Computed values

SrZnAl3 [I4mm] by r²SCAN -> net magnetic moment μ 0.00 μB/atom
wolframite-type MgWO4 [P2/c] by r²SCAN -> net magnetic moment μ 0.00 μB/atom